{"formula": "reaction Ir(CH2CHCHCH2)(Cp)* → Ir(cyclo[CCHCHCHCH])(CH2CHCHCH2)* + H* on Ir(211) precovered with 7.7 CO per nm²", "case": "1.82 nm² cell", "xc": "harmonic transition-state theory on RPBE//rev-vdW-DF2", "remark": "may be too fast, as any rise to the separated fragments isn't counted", "log10 of the reaction probability per collision from the gas (300 °C, if the layer doesn't block it)": -21.9}
{"formula": "the reaction CH3OH* → CH2OH* + H* on Ru(0001) precovered with 2.0 CH2CHCHCH2 per nm²", "case": "1.02 nm² cell", "xc": "harmonic transition-state theory on RPBE//rev-vdW-DF2", "remark": "any barrier to entering the layer is left out", "log10 of the reaction probability per collision from the gas (300 °C, if the layer doesn't block it)": -12.6}
{"formula": "reaction Rh(acac)(cod)* → Rh(acac)* + cod* on Rh(111) precovered with 23.5 B per nm²", "case": "1.57 nm² cell, acac: acetylacetonate, cod: 1,5-cyclooctadiene", "xc": "harmonic transition-state theory on RPBE//rev-vdW-DF2", "remark": "the layer has a lower arrangement that the search missed; the barrier may be far too high, as the path may not begin at the reactant's lowest pose; the surface itself rearranges; the layer rearranges into a higher form than its reference, and a lower one may exist; the search may have missed a lower arrangement of the layer; the path may rise further; only an estimate, as no saddle converged; may be too fast, as any rise to the separated fragments isn't counted", "log10 of the reaction probability per collision from the gas (300 °C)": -9.4}
{"formula": "the reaction HCOOH* → HCO* + OH* on Mo(110) precovered with 5.3 I per nm²", "case": "1.12 nm² cell", "xc": "harmonic transition-state theory on optB88-vdW//rev-vdW-DF2", "remark": "the same calculation in rev-vdW-DF2 missed its lab check on clean surfaces' barriers; the layer rearranges into a higher form than its reference, and a lower one may exist; any barrier to entering the layer is left out", "log10 of the reaction probability per collision from the gas (300 °C, if the layer doesn't block it)": -0.2}